Simulation summary

According to GGA-PBEsol, As$_{6}$Ga$_{5}$In (P31m, trigonal) has an E$_{f}$ of -0.28 eV per atom.
At the r²SCAN level, CrTa$_{5}$ (C2/m, monoclinic) (-2% [001] uniaxial strain) (remark: without LO-TO splitting) shows a highest Γ-point phonon frequency of 244 cm^-1.